HSE06 hybrid DFT run on HgCu [P-6m2] finished: computed band-gap energy = 0.00 eV